compound	symmetry	theory	bulk modulus [GPa]
La3LuO4Bi4S8	I4mm	SevenNet-0+D3(BJ) (machine-learned potential)	71
Y2SSeH2	P-3m1	PET-OMAD-S (machine-learned potential)	87